| formula | functional | interface separation energy [J m⁻²] | minimum interfacial distance [Å] | interface dipole barrier [eV] |
|---|---|---|---|---|
| hexagonal lead iodide (0001) [4H polytype] grown on trigonal BaMg$_2$Sb$_2$ (0001) | r2SCAN+rVV10 | 0.296 | 3.07 | -0.206 |
| cubic silicon (110) grown on wurtzite-derived Zn$_2$PN$_3$ (100) | r2SCAN+rVV10 | 2.07 | 1.80 | 1.38 |